First-principles data

the cyclic adsorbate cyclo[CH2CH2CH2CHCH] on a Pt(111) slab was studied in RPBE//rev-vdW-DF2 (remark: the same calculation in rev-vdW-DF2 missed its lab check), where its adsorption energy (negative if bound) equals -0.38 eV and its formation energy (against CH4(g) and H2(g)) equals 4.99 eV. A copper substitutional on germanium in rutile GeO2 (charge -2, spin 1/2, about C2h symmetry, nucleus: Ge with 6 O at 1.79 to 1.93 Å, 3.44 Å from the atom with the most spin, mean of 4 alike) was studied in PBEsol on HSE06 geometries (remark: the isotropic part lacks core polarization), where its isotropic ⁷³Ge hyperfine coupling a equals 15.5 MHz and its axial ⁷³Ge hyperfine coupling b (A∥ = a + 2b) equals -0.10 MHz.